First-principles data

When Sr3ZrTi2O9 (P-3m1) (+1.5% biaxial strain in the (11-20) plane, other dimensions held) is calculated with GLLB-SC, the calculated electronic band gap is 4.35 eV.
When rhombohedral Al4C3 (R-3m) is calculated with vdW-DF, the calculated electronic band gap is 1.54 eV. As measured, it has a band gap of 2.0 eV (approximate value).
We ran PBEsol on InGa2AlO6 (R3) (-3% uniaxial strain along [0001]) and found that its calculated electronic band gap is 2.71 eV.
When AuGaSeTe (P4mm) is calculated with r2SCAN, the calculated electronic band gap is 0.00 eV.
When ordered CdS0.5Te0.5 (P3m1) is calculated with PBE+D3 (remark: doubtful: so small a gap may close between the k-points), the calculated electronic band gap is 0.03 eV.
We ran PBEsol on Fe2AsBr (P-6m2) (at 10 GPa) and found that its calculated electronic band gap is 0.00 eV.
When InYAl4N6 (Cm) is calculated with HSE06@PBE, the calculated electronic band gap is 3.34 eV.
When GeSi5 (Imm2) (+3.6% shear strain between [100] and [001]) is calculated with HSE06@PBE, the calculated electronic band gap is 0.89 eV.